An In atom (bonded to 5 O; to 6 O without the defect; 3.67 Å from the defect) at an O vacancy holding one H (charge -1; as H on metal; the missing O was bonded to 1 Ga and 2 Zn; nearest metals Ga at 1.8 Å, Zn at 2.0 Å, Zn at 2.7 Å, Ga at 3.0 Å and Ga at 3.3 Å) in a-InGaZnO4 model prepared by cooling at 3 K/ps was studied in r²SCAN (remark: such values missed their lab check, which had only other elements; a learned potential made the glass; metals trap two of the electrons, and in HSE06 such forms are almost never as stable as charge +1; includes a lasting rearrangement of the glass), where its ¹¹⁵In NMR quadrupolar coupling parameter C_Q equals -239 MHz and its quadrupolar asymmetry parameter ηQ equals 0.33.